Simulation summary

crystal  theory  remark  result
SnSb2Te4(0001)/aluminum nitride (11-20) interface  r2SCAN+rVV10 with HSE06 band edges  -  Ev(SnSb2Te4) - Ev(AlN) 1.65 eV; Ec(SnSb2Te4) - Ec(AlN) -3.78 eV
Pa-3 RuSe2(100) on Fm-3m CaSe(100)  r2SCAN+rVV10 with HSE06 band edges  -  Ev(RuSe2) - Ev(CaSe) 0.260 eV; Ec(RuSe2) - Ec(CaSe) -1.36 eV
hexagonal boron nitride (0001)/RbLuS2(0001) interface  r2SCAN+rVV10 with HSE06 band edges  -  Ev(BN) - Ev(RbLuS2) -5.02 eV; Ec(BN) - Ec(RbLuS2) -2.74 eV
copper gallium sulfide (110)/Si3Ge(112) [diamond structure (110)] interface  r2SCAN+rVV10 with HSE06 band edges  -  Ev(CuGaS2) - Ev(Si3Ge) -0.909 eV; Ec(CuGaS2) - Ec(Si3Ge) 0.449 eV
copper zinc germanium selenide (001)/barium stannate (100) interface  r2SCAN+rVV10 with HSE06 band edges  -  Ev(Cu2ZnGeSe4) - Ev(BaSnO3) 1.29 eV; Ec(Cu2ZnGeSe4) - Ec(BaSnO3) -0.498 eV
molybdenum trioxide (100)/thulium nitride (100) interface  r2SCAN+rVV10 with HSE06 band edges  4f levels left out  Ev(MoO3) - Ev(TmN) -2.19 eV; Ec(MoO3) - Ec(TmN) 0.0811 eV
gadolinium vanadate (100)/Ge2As2Te5(0001) interface  r2SCAN+rVV10 with HSE06 band edges  4f levels left out  Ev(GdVO4) - Ev(Ge2As2Te5) -3.73 eV; Ec(GdVO4) - Ec(Ge2As2Te5) 0.282 eV
barium selenide (100)/dicalcium silicide (100) interface  r2SCAN+rVV10 with HSE06 band edges  -  Ev(BaSe) - Ev(Ca2Si) -2.31 eV; Ec(BaSe) - Ec(Ca2Si) -0.321 eV
gallium phosphide (111)B/SrCuAs(0001) interface  r2SCAN+rVV10 with HSE06 band edges  -  Ev(GaP) - Ev(SrCuAs) -0.681 eV; Ec(GaP) - Ec(SrCuAs) 1.01 eV
zinc telluride (110)/yttrium orthosilicate (10-1) interface  r2SCAN+rVV10 with HSE06 band edges  -  Ev(ZnTe) - Ev(Y2SiO5) 3.12 eV; Ec(ZnTe) - Ec(Y2SiO5) -1.41 eV
zinc aluminum selenide (001)/silicon(100) interface, fit 2  r2SCAN+rVV10 with HSE06 band edges  -  Ev(ZnAl2Se4) - Ev(Si) -1.54 eV; Ec(ZnAl2Se4) - Ec(Si) 0.570 eV
P63/mmc TlInS2(0001) on Pmc21 AlInN2(110) [wurtzite (10-10)]  r2SCAN+rVV10 with HSE06 band edges  -  Ev(TlInS2) - Ev(AlInN2) 1.42 eV; Ec(TlInS2) - Ec(AlInN2) -0.314 eV